Calculated properties

| crystal | space group | case | functional | remark | result |
|---|---|---|---|---|---|
| Ga2CdAu2La | P-3m1 | +1.5% uniaxial strain along [0001] | DFT-r2SCAN | - | density of states within about 0.2 eV of the Fermi level 0.467 states/eV per atom; uniaxial stress, positive in tension 1.049 GPa |
| IrNi6 | R-3m | - | DFT-PBEsol | - | energy of formation 0.07 eV/atom |
| Sr5BiPO2 | Cm | - | PBEsol+D3(BJ) | - | mean electron mass 0.17 m_e |
| CuLiRbAs | P2_1/m | +3% biaxial strain in the (001) plane, other dimensions held | DSH | - | theoretical band gap 1.68 eV |
| Au6Al | R-3 | at 5 GPa | DFT-PBEsol | - | volume 16.6 Å³/atom |
| NiPt4 | I4/mmm | - | DFT-r2SCAN | doubtful | net moment 0.50 μB/atom |
| Sn3Mg4 | Immm | - | DFT-r2SCAN | - | energy of formation -0.08 eV/atom |
| Fe2Sr2NaN3 | C2/c | - | DFT-r2SCAN | - | largest spin moment on one atom 2.727 μB |
| C8H8OS2 | P-1 | +1.5% biaxial strain in the (001) plane | r²SCAN+D3(BJ) | doubtful | hole mass (harmonic mean over directions) 4.310 m_e |
| LuHOSe | P2_1/m | - | DFT-r2SCAN | doubtful | hole mass (harmonic mean over directions) 0.771 m_e |
| LiNCO | R3m | - | DFT-r2SCAN | - | volume 10.8 Å³/atom |
| Sc4SiSe2S | Pmmm | - | DFT-r2SCAN | - | density of states within about 0.4 eV of the Fermi level 0.401 states/eV per atom; energy relative to the I4/mmm order 15.36 meV/atom |